Calculations on CSe2 (P63/mmc, no. 194) with vdW-DF-C09 (remark: doubtful: it includes the strain energy of another functional's geometry) yield a total energy with respect to the R-3c structure of 666.1 meV per atom.
With LAK, we obtain for alpha-N (Pa-3, no. 205) (initial space group Pa-3) (remark: doubtful: it includes the strain energy of another functional's geometry) a total energy with respect to the R-3c structure of -0.49 meV per atom.